Computed values

Formula, System, Functional, Remark, Energy barrier for the domain wall to step through the defect in the easier direction [eV], "Eb (wall step through the defect, harder direction) [eV]", "Ea for domain-wall motion past the defect (overall, easy direction) [eV]", "Largest overall uphill energy for the domain wall to get past the defect, harder of the two directions [eV]"
magnesium substituting for gallium at the 180-degree domain wall on (101̄0) in wurtzite GaN, "the zigzag inversion boundary IDB*, charge -1, one defect per 99 Å² of wall, wall moving held flat", r²SCAN+rVV10, "not checked against measurements; uncorrected for its images' field, which can attract the wall", 3.376, 3.570, 3.561, 3.570